B3LYP-D4/C-PCM with no outer waters gives [Pd(C6H4N3)(H2O)3]⁺(aq) (square planar, singlet, ligand bound by 1 ring N; ligand, in any protonation state: benzotriazole) a Pd–N(ring) distance of 1.953 Å, a shortest Pd–OH2 bond length of 2.056 Å and a d_max(Pd–OH2) of 2.088 Å.